Computed values

* freestanding ZrO₂ membrane with (1̄11) faces and 6 cation layers, derived from the monoclinic P21/c polymorph, without passivation, 1 Sn_Zr per 44 Å² cell, dopants in the first subsurface cation plane: r²SCAN+rVV10 (remark: not checked against measurements) ⟨ECoN⟩ of Sn 6.4, average nearest-neighbor bond length of Sn 2.109 Å, average net Bader charge per Sn atom 2.58 e, mean Δ(bond vector) far from dopants 0.00 Å